Compound; Symmetry; System; Functional; Remark; Result; measured
tetragonal SnGa3Ba; #107; -; r²SCAN; -; bulk modulus 49 GPa; -
rhombohedral Zr4O(10-11) surface; #148; -; r2SCAN+rVV10; -; work function 3.3 eV; -
Pd5InAl2; I4/mmm; -; r²SCAN; -; "density 9.65 g/cm³; energy above competing phases 2 meV/atom; cohesive energy 4.52 eV/atom; states at Fermi level 0.36 per eV per atom"; -
orthorhombic SnCdCu2Te2S2; #42; -; derived from HSE06, and from the study of doping limits (r2SCAN+rVV10, against HSE06's band edges); -; span between the two doping limits 0.49 eV; -
orthorhombic Cu3Er2Si(1 0 2) surface; #25; -; the study of a molecule's splitting in DFT (r2SCAN, on a path from the gas that only a learned potential relaxed); on the CuSi side of (102); barrier to splitting gaseous CO2 in r2SCAN 0.00 eV; -
tetragonal Ta3B2(1 0 0) surface; #127; -; r²SCAN; on (100), next to Ta; "barrier to splitting adsorbed CH4 in r2SCAN 0.53 eV; barrier to splitting gaseous CH4 in r2SCAN 0.234 eV; energy of CH4's fragments side by side in r2SCAN -1.99 eV; transition-state energy for splitting CH4 in r2SCAN 0.23 eV"; -
monoclinic Bi2Ba; #11; -; r2SCAN+rVV10; -; magnetic moment 0.0 μB/atom; -
rhombohedral SmNaO2; #166; -; HSE; 4f levels left out; computed band gap 5.7 eV; -
monoclinic W2ZrO8; #12; -; HSE; -; computed least direct gap 4.77 eV; W2ZrO8 (P213): band gap = 4.0 eV (powder)
monoclinic TiSc5N6; #12; -; r²SCAN; -; volume 11 Å³/atom; -
orthorhombic V2CaO6; #60; -; r²SCAN; -; computed band gap 2.7 eV; -
trirutile-type Ta2MgO6(1 1 0) surface; -; -; r2SCAN+rVV10; -; ionization potential 8.0 eV; -
orthorhombic USc3N4; #65; -; r²SCAN; -; computed band gap 0.0 eV; -
rhombohedral ZnCd4Te5; #160; Sb_Te; r2SCAN+rVV10, against HSE06's band edges; -; "defect's acceptor level, above the valence-band top 0.52 eV; defect's deepest level, from the nearer band edge 0.52 eV"; -
tetragonal InReZr2; #123; -; r²SCAN; -; volume 20 Å³/atom; -
orthorhombic ZnHf3N; #63; B_i; r²SCAN; -; "binding energy of one added B atom -0.66 eV; volume that one added B atom takes up 8.9 Å³; change of the cell's net moment with one B atom added 0.00 μB"; -
In3GaBi4; P-43m; interstitial N; r2SCAN+rVV10; -; "volume that one added N atom takes up -85.9 Å³; change of the cell's net moment with one N atom added 0.00 μB"; -
triclinic LiNdS2O8; #2; -; HSE; 4f levels left out; computed least direct gap 7.09 eV; -
ZrOs2; P63/mmc; (10-10) surface, slab: large; RPBE; -; adsorption energy of O by RPBE -2.28 eV; -
orthorhombic Sc2SrO4; #62; -; r²SCAN; -; magnetic moment 0.0 μB/atom; -
WPt2; Immm; -; GGA-PBEsol; -; formation energy -0.4 eV/atom; -
tetragonal Zn7HgTl24Cl40(1 1 2) surface; #119; -; r²SCAN; -; surface energy 0.2 J/m2; -
cubic RhGdTe; #216; -; r²SCAN; -; formation energy -1.2 eV/atom; -
Fe2AlB2; Cmmm; (101) surface; r²SCAN; -; surface energy 2.3 J/m2; -